First-principles data

Al(CH3CH(CH2)CH3)3 adsorbed on Al/Sc-terminated Al3Sc(111) precovered with 6.9 Cl per nm², slab cell with a surface area of 2.03 nm² by optB88-vdW//rev-vdW-DF2 (remark: the same calculation in rev-vdW-DF2 missed its lab check on clean surfaces; it binds differently on the clean surface) -> weakening of adsorption relative to the clean surface (positive if weaker) 0.48 eV
reaction Ti(N(CH3)2)4(g) + 1/2 Si2H6(g) → TiSi(s) + 4 CH3NCH2(g) + 7/2 H2(g) by ωB97M-V with measured sublimation enthalpies and rev-vdW-DF2's formation energy of the solid (remark: this method missed its lab check) -> ΔH(298 K) of reaction 3.54 eV
reaction cyclo[C(CH3)(CHC(CH3)(O))OSi]* → SiC(CH3)(CHC(CH3)(O))(O)* on Rh(100) by harmonic transition-state theory on rev-vdW-DF2 (remark: this method missed its lab check on barriers; further bonds break past the saddle) -> log10(k_f/s⁻¹) at 200 °C -9.8, log10(k_f/s⁻¹) at 300 °C -5.9, log10(k_f/s⁻¹) at 400 °C -3.2, common logarithm of the rate constant of the back reaction in s⁻¹ at 300 °C 8.8
gaseous CuCl(py), name: chloro(pyridine)copper by binary-encounter-Bethe (BEB) theory on G0W0 levels//ωB97X-D3(BJ) (remark: not checked against measurements) -> electron collisional ionisation rate coefficient in a Maxwellian plasma with kT_e = 2 eV 6.2e-16 m³/s, electron collisional ionisation rate coefficient in a Maxwellian plasma with kT_e = 3 eV 4.3e-15 m³/s, electron collisional ionisation rate coefficient in a Maxwellian plasma with kT_e = 5 eV 2.5e-14 m³/s, electron collisional ionisation rate coefficient in a Maxwellian plasma with kT_e = 10 eV 1.3e-13 m³/s
bare (111)-oriented aluminum surface, surface Al atom (bonded to 9 Al, and to C of the adsorbate; level with the adsorbate-free surface's top heavy atom) beside the adsorbed product of the step Ni(CO)4 → Ni(CO)3* + CO*, adsorbed at an areal density of 0.91/nm² by r2SCAN on r2SCAN+rVV10 geometries (remark: the product may have lower forms) -> Bader charge on Al in the ground state 0.57 e, Bader charge of Al with the core hole (hole charge included) -0.77 e
Ga-Zn-O in the amorphous phase (Ga:Zn at. ratio 1:2), O atom (bonded to 1 Ga and 3 Zn at 1.87 to 2.11 Å), defect-free quenched configuration #6 by r2SCAN (remark: such values missed their lab check; a learned potential made the glass) -> C_Q(¹⁷O) 2.81 MHz, electric field gradient asymmetry parameter 0.61
unpassivated (110) face of rutile-structured TiO₂, ordered monolayer of the phosphonic acid C11H23O3P (R-PO(OH)2 → RPO3H* + H*, R = undec-10-enyl, H* on a surface anion) by optB88-vdW on rev-vdW-DF2 geometries (remark: this kind of calculation missed its lab check; sensitive to the slab's thickness; at one density or more, not every molecule is bonded to the surface; at one density or more, protons moved, so the layer isn't quite the equation's product) -> energetically most favorable coverage on a per-molecule basis (out of 2.61, 3.49 and 5.23) 2.61 molecules/nm²
LaF₃(0001) facet, ligand transfer F* + SiFCl3 → Cl* + SiF2Cl2, which hands Cl to a top La atom (originally bonded to 9 F), 1.33 nm² slab cell by RPBE//r2SCAN+rVV10 (remark: not checked against measurements; other bonds change too) -> reaction energy from the strongest-bound state located to the separated products -0.49 eV